DFT results

According to B3LYP-D4/C-PCM with no outer waters, [Ca(C2H6O7P2)(H2O)5]⁰(aq) (capped trigonal prismatic, singlet, ligand bound by 2 phosphoryl O, protonated at alcohol O and phosphoryl O ×2; ligand, in any protonation state: 1-hydroxyethane-1,1-diphosphonate) has a bond distance d(O–H) for the H with the most positive atomic charge of 0.973 Å, a zero-point vibrational energy of 598.3 kJ/mol and a CN of Ca of 7.

At the B3LYP-D4/C-PCM with no outer waters level, [TiF(H2O)5]³⁺(aq) (octahedral, singlet) shows a bond distance d(O–H) for the H with the most positive atomic charge of 0.977 Å, a zero-point vibrational energy of 330.6 kJ/mol and a CN of Ti of 6.

At the B3LYP-D4/C-PCM with no outer waters level, [In(C6H15NO3)(H2O)3]³⁺(aq) (capped octahedral, singlet, ligand bound by 3 alcohol OH and 1 amine N, protonated at coordinated alcohol O ×3; ligand, in any protonation state: triethanolamine) shows a bond distance d(O–H) for the H with the most positive atomic charge of 0.973 Å, a zero-point vibrational energy of 790.2 kJ/mol and a CN of In of 7.

According to B3LYP-D4/C-PCM with no outer waters, Sn(HPO4)(OH)2²⁻ (aq) (trigonal pyramidal, singlet, ligand bound by 1 phosphoryl O, protonated at phosphoryl O; ligand, in any protonation state: phosphate) has a bond distance d(O–H) for the H with the most positive atomic charge of 0.970 Å, a zero-point vibrational energy of 138.2 kJ/mol and a CN of Sn of 3.

According to B3LYP-D4/C-PCM with no outer waters, [Ce(H2O)8]³⁺(aq) (square antiprismatic, doublet) has a bond distance d(O–H) for the H with the most positive atomic charge of 0.971 Å, a zero-point vibrational energy of 493.0 kJ/mol and a CN of Ce of 8.

At the B3LYP-D4/C-PCM with no outer waters level, aqueous [Hf(NH3)(OH)2(H2O)5]²⁺ (dodecahedral, singlet) shows a bond distance d(O–H) for the H with the most positive atomic charge of 0.971 Å, a zero-point vibrational energy of 495.6 kJ/mol and a CN of Hf of 8.

According to B3LYP-D4/C-PCM with no outer waters, the monocation [Zn(HSO4)(H2O)5]⁺ in water solution (octahedral, singlet, ligand bound by 1 sulfuryl O, protonated at sulfuryl O; ligand, in any protonation state: sulfate) has a bond distance d(O–H) for the H with the most positive atomic charge of 0.973 Å, a zero-point vibrational energy of 400.2 kJ/mol and a CN of Zn of 6.

According to B3LYP-D4/C-PCM with no outer waters, aqueous [Ge(HO2)2(OH)4]²⁻ (octahedral, singlet, ligand bound by 2 O, protonated at O ×2; ligand, in any protonation state: peroxide) has a bond distance d(O–H) for the H with the most positive atomic charge of 0.969 Å, a zero-point vibrational energy of 229.9 kJ/mol and a CN of Ge of 6.

At the B3LYP-D4/C-PCM with no outer waters level, aqueous [Cu(C2H2N3)(H2O)4]⁺ (square pyramidal, doublet, ligand bound by 1 ring N; ligand, in any protonation state: 1,2,3-triazole) shows a bond distance d(O–H) for the H with the most positive atomic charge of 0.972 Å, a zero-point vibrational energy of 389.2 kJ/mol and a CN of Cu of 5.

According to B3LYP-D4/C-PCM with no outer waters, aqueous [Pb(C6H5O7)(H2O)2]⁻ (roughly square pyramidal, singlet, ligand bound by 1 alcohol OH and 2 carboxyl O, protonated at coordinated alcohol O; ligand, in any protonation state: citrate) has a bond distance d(O–H) for the H with the most positive atomic charge of 0.971 Å, a zero-point vibrational energy of 430.6 kJ/mol and a CN of Pb of 5.

According to B3LYP-D4/C-PCM with no outer waters, [WO2(H2PO4)(OH)(H2O)2]⁰(aq) (distorted octahedral, singlet, ligand bound by 1 phosphoryl O, protonated at phosphoryl O ×2; ligand, in any protonation state: phosphate) has a bond distance d(O–H) for the H with the most positive atomic charge of 0.974 Å, a zero-point vibrational energy of 284.0 kJ/mol and a CN of W of 6.

At the B3LYP-D4/C-PCM with no outer waters level, MoF2(OH)4²⁻ (aq) (octahedral, triplet) shows a bond distance d(O–H) for the H with the most positive atomic charge of 0.970 Å, a zero-point vibrational energy of 142.1 kJ/mol and a CN of Mo of 6.

At the B3LYP-D4/C-PCM with no outer waters level, the monocation [Ru(C4H4O5)(H2O)4]⁺ in water solution (octahedral, doublet, ligand bound by 1 alcohol O and 1 carboxyl O, protonated at carboxyl O; ligand, in any protonation state: L-malate) shows a bond distance d(O–H) for the H with the most positive atomic charge of 0.973 Å, a zero-point vibrational energy of 500.7 kJ/mol and a CN of Ru of 6.

At the B3LYP-D4/C-PCM with no outer waters level, Y(C5H7O2)(H2O)6²⁺ (aq) (dodecahedral, singlet, ligand bound by 2 carbonyl O; ligand, in any protonation state: acetylacetonate) shows a bond distance d(O–H) for the H with the most positive atomic charge of 0.970 Å, a zero-point vibrational energy of 669.5 kJ/mol and a CN of Y of 8.

At the B3LYP-D4/C-PCM with no outer waters level, [Ni(SO3)(H2O)5]⁰(aq) (octahedral, triplet, ligand bound by 1 O; ligand, in any protonation state: sulfite) shows a bond distance d(O–H) for the H with the most positive atomic charge of 0.971 Å, a zero-point vibrational energy of 354.6 kJ/mol and a CN of Ni of 6.

At the B3LYP-D4/C-PCM with no outer waters level, the monocation [Ru(C2H3O2)(H2O)5]⁺ in water solution (octahedral, singlet, ligand bound by 1 carboxyl O; ligand, in any protonation state: acetate) shows a bond distance d(O–H) for the H with the most positive atomic charge of 0.972 Å, a zero-point vibrational energy of 467.5 kJ/mol and a CN of Ru of 6.